formula & space group & case & method & remark & result \\
\hline
Ti3Cu4 & I4/mmm & Mg atom occupying a Ti lattice site (10-fold site), sublattice concentration 1/15 & r2SCAN+rVV10 & - & substitution energy 0.45 eV \\
CaCr2HfO6 & R3 & neutral O vacancy (4-fold site), 40-atom cell & hybrid DFT (HSE06) & - & theoretical widest gap near the Fermi level 2.865 eV; theoretical gap between filled and empty levels 2.865 eV; net spin moment of the cell 0.000 μB; largest spin moment on one atom 2.929 μB \\
Fe4Co3Ni & Pmmm & neutral Fe vacancy (next to 6 Co and 2 Ni), 32-atom supercell & DFT (PBEsol) & - & density of states within about 0.4 eV of the Fermi level 0.849 states/eV per atom; spin polarisation near the Fermi level -60.13 %; net spin moment of the cell 63.85 μB; largest spin moment on one atom 2.763 μB \\
Y3Pt8Cu & P1 & neutral O interstitial defect, 36-atom supercell & MS-B86bl & - & density of states within about 0.4 eV of the Fermi level 0.517 states/eV per atom \\
Y2LuScO6 & P21/c & - & DFT (PBEsol) & doubtful & hole mass (harmonic mean over directions) 1.182 m_e \\
Ti4AuGaC2 & P-6m2 & (11-20) surface, film thickness 4.6 Å & DFT (PBEsol) & - & density of states within about 0.2 eV of the Fermi level 0.783 states/eV per atom \\
TiRhP & P-62m & (10-10) surface, film thickness 16.2 Å & vdW-DF-cx & - & density of states within about 0.2 eV of the Fermi level 0.815 states/eV per atom \\
In3AlAs2Sb2 & P3m1 & (11-20) surface, film thickness 10.9 Å & r2SCAN+D3(BJ)-ATM & doubtful: it includes the strain energy of another functional's geometry & surface energy 0.44 J/m² \\
BiSbIn6S12 & Pm & - & DFT (r2SCAN) & - & density 4.858 g/cm³; mean distance to the nearest neighbour 2.529 Å; lattice constant a 10.79 Å; lattice constant b 3.885 Å; lattice constant c 12.63 Å; β of the conventional cell 114.9 ° \\
Ca3BSbO3 & P63/mmc & Al atom occupying a B lattice site, sublattice concentration 1/6 & r2SCAN+D3(BJ)-ATM & - & theoretical widest gap near the Fermi level 2.478 eV; theoretical gap between filled and empty levels 2.478 eV \\
Nb8Ni & I4/mmm & - & DFT (r2SCAN) & - & density of states within about 0.4 eV of the Fermi level 0.971 states/eV per atom \\
Al3As2Sb & Pmn21 & - & hybrid DFT (HSE06) & - & theoretical widest gap near the Fermi level 1.303 eV; theoretical gap between filled and empty levels 1.303 eV \\